Computed values

CaB2S4 (#87) by HSE06 => mean electron mass 0.53 m_e
CsRbNiC2 (#187) by r2SCAN (remark: doubtful) => mean electron mass 0.30 m_e
ordered Sn1.5Ge1.5Cl8 (#1) by LDA => mean electron mass 1.52 m_e
CdMnSe2 (#8), (001) plane strained biaxially by -0.8% by LDA => mean electron mass 0.13 m_e
ordered MgGeS1.5Se0.5 (#166) by PBEsol (remark: doubtful) => mean electron mass 0.26 m_e
Hg2GeTe4 (I-42m) by PBEsol+D3(BJ) => mean electron mass 0.07 m_e
C6H4BCl3N2Se (#12), under 1.5 GPa pressure by HSE06+D3(BJ) => mean electron mass 2.29 m_e
Na2AuGaF6 (#12), +1% biaxial strain in (100), no Poisson relaxation by r2SCAN => mean electron mass 0.87 m_e
Au2AsPO8 (#81) by vdW-DF-cx => mean electron mass 6.59 m_e
Sn6SSe4Te (P3m1) by r2SCAN (remark: doubtful: the gap is so narrow that the bands may be inverted) => mean electron mass 0.12 m_e
Sr3Bi2O4Te2 (#166) by r²SCAN+D3(BJ) => mean electron mass 0.48 m_e
ordered Na0.25Li0.75O (#1), P1 ordered phase by PBEsol => mean electron mass 1.09 m_e
LaCuOS (#129) by r2SCAN => mean electron mass 0.62 m_e
K2NiF4-type Ca2GeO4 (I4/mmm) by TASK => mean electron mass 0.49 m_e
t-ZrO2, [100], [001] shear strain component = +2.25% by r2SCAN => mean electron mass 0.83 m_e
C7H4F2Se (P21/m), at 1 GPa by HISS+SOC => mean electron mass 1.30 m_e
NaFeAlH6 (#149), (0001) plane strained biaxially by -0.75% by HSE06 => mean electron mass 1.09 m_e
ZnPb4Se4Te (#107) by r2SCAN => mean electron mass 0.23 m_e
C8H16N2O8S2 (#2) by r²SCAN+D3(BJ) (remark: doubtful: the cell isn't fully relaxed) => mean electron mass 4.10 m_e
InBN2 (#156), keeping the GaBN2 lattice by r2SCAN => mean electron mass 0.32 m_e
NaNCO (#160), +2.4% biaxial strain in (0001), no Poisson relaxation by LDA => mean electron mass 0.62 m_e
SnBi4S7 (Cm), -4.5% uniaxial strain along [100] by WC => mean electron mass 0.20 m_e
SrMoTeO6 (#149) by LDA+U (remark: doubtful) => mean electron mass 1.98 m_e
ordered GaP0.2As0.4Sb0.4 (#119) by HSEsol => mean electron mass 0.06 m_e